DFT results

We ran DFT (r2SCAN) on a neutral Ag vacancy (next to 6 Al and 3 Zr) in trigonal ZrAgAl (P31m) (periodic cell with 27 atoms) and found that its density of states within about 0.4 eV of the Fermi level is 0.533 states/eV per atom. We ran r²SCAN+SOC on a neutral Au interstitial in Au9CuIn2 (P4/mmm) (24-atom cell) and found that its density of states within about 0.4 eV of the Fermi level is 0.299 states/eV per atom. When a neutral Sc vacancy (site 1 of 2) in hexagonal ScAuGa (P-6m2) (periodic cell with 36 atoms) is calculated with r²SCAN+SOC (remark: doubtful), the density of states within about 0.4 eV of the Fermi level is 0.419 states/eV per atom. We ran SG4 on triclinic Ba<sub>3</sub>AlSb<sub>2</sub>SO<sub>8</sub> (P-1) (close dopant pair) and found that its density of states within about 0.4 eV of the Fermi level is 0.097 states/eV per atom.